Computed values

A15 GeNb3 by DFT-r2SCAN → density 8.56 g/cm³, energy above competing phases 50 meV/atom, cohesive energy 6.13 eV/atom, states at Fermi level 1.34 per eV per atom [measured: density = 8.47 g/cm³ (β-W type, X-ray density)]
Sr3YbS4 (Pm-3m) by DFT-r2SCAN → density 4.46 g/cm³, energy above competing phases 47 meV/atom, cohesive energy 4.82 eV/atom
AsNa2SbSe4 (C2) by r²SCAN+rVV10 → density 4.51 g/cm³, energy above competing phases 8 meV/atom, cohesive energy 3.05 eV/atom
O4TiZn2 (P4122) by DFT-r2SCAN → density 5.34 g/cm³, cohesive energy 5.07 eV/atom [measured: O4TiZn2 (spinel, Fd-3m): density = 5.12 g/cm³]